Simulation summary

| Compound | System | Theory | Remark | Gibbs energy of reaction at 25 °C [kJ/mol] |
|---|---|---|---|---|
| the aqueous reaction H2O + Hf(OH)3(NHHfF3) → Hf(OH)3(NH2) + HfF3(OH) | undissociated molecules at 1 mol/L in pure water, no explicit solvent | ωB97M-V/C-PCM//B3LYP-D4 | checked against only a few measurements | -58.6 |